First-principles data

Calculations on the gas-phase reaction RhBr3 + SiH4 → RhHBr2 + SiH3Br with CCSD(T)//PBE0-D3(BJ) (remark: not checked against measurements; a ground state's spin is unsure) yield a ΔH(298 K) of reaction of -60.5 kJ/mol. With PBE0-D3(BJ)/SMD//B3LYP-D4, we obtain for the aqueous cleavage of the Ge-Sn bond of GeH2(OH)-SnH3 (a cluster model of GeSn) by F⁻ (3 further explicit waters, etchant at 1 mol/L, direct path with no adduct) (remark: this method missed its lab check) a ΔG‡ at 25 °C (maximum rise in G from the reactants or any prior minimum) of 129.8 kJ/mol and a log10 of the reaction rate per bond in 1/s from the Eyring equation at 25 °C with 1 M etchant of -9.9. With transition-state theory on r2SCAN+rVV10, we obtain for HfCl4 adsorbed on a full inhibitor layer of butylphosphonic acid (bound by BuPO3H2 → PC4H10O3* + ½ H2; 5.6 per nm²), less one molecule per cell, on pristine (100) surface of TiN (A = 1.78 nm² per cell) (remark: not checked against measurements; with estimated vibrations) a molecular desorption activation energy from the local Arrhenius slope at 250 °C of 0.37 eV, a log10 of the prefactor of molecular desorption in s⁻¹ at 250 °C of 16.5, a log10 of the first-order rate constant for molecular desorption in s⁻¹ at 150 °C of 12.0 and a log10 of the first-order rate constant for molecular desorption in s⁻¹ at 250 °C of 12.9. With HSE06-D3(BJ)//r2SCAN+rVV10, we obtain for the reaction Zr* + 4 Hhfac(g) → Zr vacancy holding 4 H + Zr(hfac)4(g) at a top Zr atom (originally bonded to 6 O) on bare m-ZrO2(-111) surface (surface area of 1.33 nm² per cell) (remark: r2SCAN+rVV10 missed its lab check on which materials etch) an overall reaction energy per removed atom of -2.45 eV. Calculations on the thermal ALD cycle Mo(CH2CHCH2)4 / purge / O3 / purge for Mo on Mo(110) (doses: 10 Pa for 2 s then 100 Pa for 10 s, with 5 s purges) with a mean-field microkinetic model on rev-vdW-DF2 (worse than guessing on published processes) (remark: this model missed its lab check; the precursor already loosens a ligand as it lands; the model has no sink for the precursor's carbon, so any that stays limits growth; saturation is unsure, as dense layers rebuild the surface; rests on which adsorbates are assumed to crowd each other; the precursor may go on decomposing, so the real window may end far lower; the film may be impure) yield a lower bound of the atomic layer deposition temperature window, scanned over 50–400 °C of 400 °C. Calculations on gaseous MnOF2⁻ (quintet, anion of: difluorooxomanganese) with ωB97X-D3(BJ) yield a harmonic frequency ω_2 (of 6 modes, lowest first) of 193 cm-1, a harmonic frequency ω_3 (of 6 modes, lowest first) of 203 cm-1, a harmonic frequency ω_4 (of 6 modes, lowest first) of 494 cm-1, a harmonic frequency ω_5 (of 6 modes, lowest first) of 553 cm-1 and a harmonic frequency ω_6 (of 6 modes, lowest first) of 761 cm-1. Calculations on a Zn atom (neighbours O at 1.95, 1.95, 1.96 and 2.00 Å; nearest metal In at 3.00 Å; 4.76 Å from the defect) at an O vacancy (charge +1; the missing O was bonded to 2 Ga and 1 Zn; nearest metals Ga at 1.8 Å, Zn at 2.0 Å, Ga at 2.6 Å, Ga at 3.0 Å and Zn at 3.5 Å) in amorphous InGaZnO4 quenched at 3 K/ps with DFT-r2SCAN (remark: a learned potential made the glass; this form is never the stable one in HSE06) yield a spin-up minus spin-down s-electron count in the atomic PAW sphere of 0.003 electrons, a p spin population ρ_p inside the atom's PAW sphere of 0.002 electrons and a d component of the site-projected spin magnetisation (PAW sphere) of 0.004 electrons. With RPA@PBEsol//r2SCAN+rVV10, we obtain for SiH4 adsorbed on bare wurtzite ZnO(10-10) (coverage 0.75 per nm², intact) (remark: not checked against measurements; at best metastable, as a reacted form is lower in r2SCAN+rVV10) an adsorption energy, defined as E(adsorbate/surface) − E(surface) − E(free adsorbate) of -0.31 eV. Calculations on randomly placed Cu vacancies in Cu3Al (space group Pmmn) (6.2 per 100 lattice sites, or 8% of the Cu sites) with LDA on PBEsol geometries (remark: a cell changed shape, which a film might not allow) yield an electronic density of states at the Fermi energy, N(E_F) of 0.28 states/(eV atom). With DFT-r2SCAN, we obtain for the coincidence interface of Ru(0001) with TiN(001) (16:11 surface unit cells, twist angle 4.3°, in-plane strain in TiN of 3.1% and -0.2%) (remark: not checked against measurements; an idealized interface) a work of cleavage in Ru, interfacial layer retained at the interface of 4.99 J/m2. Calculations on the gas-phase dissociation Hf(MeCp)2Me(OMe)⁻ → Hf(MeCp)2(OMe) + CH3⁻ with ωB97M-V//ωB97X-D3(BJ) (remark: not checked against measurements; more diffuse functions might bind the anion more; the ion is at best metastable) yield a dissociation energy D_0 of 2.44 eV. Calculations on the gold–tellurium complex (AuSi–TeSi) in diamond cubic elemental silicon (overall spin moment 2 μB when the defect charge is +1, 1 μB when it is 0) with DFT-HSE06 (remark: the spin is unsure; such values missed their lab check) yield a Franck–Condon shift d_FC in charge state +1, from the geometry of charge state 0 of 0.16 eV, a Huang–Rhys factor in charge state +1, starting from the geometry of charge state 0 of 11, an effective phonon frequency ħΩ for charge state +1 in the +1/0 configuration coordinate diagram of 14 meV, a Franck–Condon shift d_FC in charge state 0, from the geometry of charge state +1 of 0.16 eV, a Huang–Rhys factor in charge state 0, starting from the geometry of charge state +1 of 11 and an effective phonon frequency ħΩ for charge state 0 in the +1/0 configuration coordinate diagram of 14 meV. With HSE06 ΔSCF on r2SCAN geometries, we obtain for an O atom (neighbours Zn at 1.94 Å (which has 4 O), Zn at 1.96 Å (4 O), Zn at 2.00 Å (4 O), In at 2.20 Å (6 O)) in amorphous InZnO_x (In/Zn = 1/5) (quenched sample no. 1, free of defects) (remark: not checked against measurements; a learned potential made the glass) an O 1s chemical shift in binding energy, referenced to the average of all O sites in the defect-free film of 0.17 eV. With DFT-r2SCAN, we obtain for the carbon–vacancy complex (CO–VO) in alpha-aluminium oxide (space group #167) (charge 0, atom: O with 4 Al at 1.78 to 2.15 Å, 2.6 Å from the defect) a ground-state q_Bader(O) of -1.68 e and a defect-induced change in the Bader charge on oxygen of -0.01 e. Calculations on the reaction Ru(EtCp)2(g) + 37/3 O3(g) → Ru(s) + 14 CO2(g) + 9 H2O(g) with CCSD(T) with measured sublimation enthalpies yield a ΔH_r at 298 K of -99.55 eV. With RPBE + transition-state theory with a kT/h prefactor, we obtain for near-interface V_O, monoclinic HfO2(001) on amorphous SiO2 (2.2 Å into the amorphous SiO2 from interface 1, total charge 0, reaction: Si-Si + H2O → Si-OH + H-Si) (remark: one path at one site in one model; a route with other bond changes is lower; an end point may not be fully relaxed; may include a change elsewhere in the stack; not checked against measurements) a log10 k_f (k_f in s⁻¹, ZPE-corrected) at 125 °C of -6.9, a log10 k_f (k_f in s⁻¹, ZPE-corrected) at 400 °C of 1.4, a log10 of the ZPE-corrected reverse rate constant in s⁻¹ at 125 °C of -17.5 and a log10 of the ZPE-corrected reverse rate constant in s⁻¹ at 400 °C of -4.9. Calculations on a free-standing HfO2 slab (parent phase: monoclinic P21/c, orientation: (111), cation layers: 5) (after replacement of 4 O with 4 NH per 49 Å² on each of the two surfaces) with r2SCAN+rVV10 (remark: not checked against measurements) yield an average Bader charge per cation in cation layer 1 from each surface, both sides averaged of 2.54 e, an average Bader charge per cation in cation layer 2 from each surface, both sides averaged of 2.64 e and an average Bader charge per cation in cation layer 3 from each surface, both sides averaged of 2.65 e. With r2SCAN+rVV10, we obtain for a free-standing (01-11) film of 8 cation layers cut from hexagonal (P-3m1) La2O3 (indexing cell: 3.9 × 3.9 × 6.1 Å, adsorbates: none) (remark: not checked against measurements; the k-mesh can miss a band edge) an ionization energy averaged over both surfaces of 5.06 eV, an electron affinity averaged over both surfaces of 1.18 eV and a theoretical bandgap (counting any surface states) of 3.88 eV. With r2SCAN+rVV10, we obtain for a (001) superlattice of perovskite SrTiO3 and SrZrO3 (1 and 1 cation planes in turn, stress-free, space group Pc) (remark: not checked against measurements) a maximum deviation of oxygen from its ideal crystallographic position of 0.54 Å. Calculations on an In atom (bonded to 6 O at 2.13 to 2.26 Å) in amorphous InGaO_x (In/Ga = 3/1) (quenched sample no. 2, free of defects) with DFT-r2SCAN (remark: such values missed their lab check, which had only other elements; a learned potential made the glass) yield a ¹¹⁵In quadrupolar coupling constant C_Q of -175 MHz and an EFG asymmetry parameter η of 0.67. With r2SCAN+rVV10, we obtain for initially bare InP(110), after adsorbing 12.2 H per nm² (1.47 nm² cell) (remark: a rebuilt layer, which a real surface needn't reach) an initial mean Bader charge of surface In later bonded to 1 added H of 0.88 e, a mean Bader charge of surface In bonded to 1 added H, after modification of 1.00 e, a mean In–P back-bond length before modification, for back bonds that stay intact, surface In bonded to 1 of the added H of 2.522 Å and a mean d(In–P) of intact back bonds, post-modification, surface In with 1 added H of 2.561 Å. Calculations on the fragmentation of an isolated IrCl2(OH) molecule into IrCl2⁻ and OH upon electron attachment with r2SCAN-D4//ωB97X-D3(BJ) (remark: not checked against measurements; a ground state's spin is unsure) yield a 0 K thermochemical threshold energy of -0.20 eV. Calculations on the reaction Si2Cl6* → 2 SiCl3* on Si-terminated hexagonal MoSi2(10-11) with optB88-vdW//rev-vdW-DF2 (remark: not checked against measurements) yield a ΔE_rxn (species adsorbed separately) of -0.78 eV. Calculations on a Ga atom (neighbours O at 1.81, 1.83, 1.86 and 1.91 Å; nearest metal Ga at 3.02 Å; 2.25 Å from the defect) at an O vacancy (charge +1; the missing O was bonded to 3 Ga; nearest metals Ga at 1.9 Å, Ga at 2.3 Å, Ga at 2.5 Å, Ga at 2.7 Å and Ga at 2.9 Å) in amorphous Ga2O3 with DFT-r2SCAN (remark: a learned potential made the glass; the structure isn't a minimum in HSE06; this form is never the stable one in HSE06) yield a spin-up minus spin-down s-electron count in the atomic PAW sphere of 0.003 electrons, a p spin population ρ_p inside the atom's PAW sphere of 0.002 electrons and a d component of the site-projected spin magnetisation (PAW sphere) of 0.001 electrons.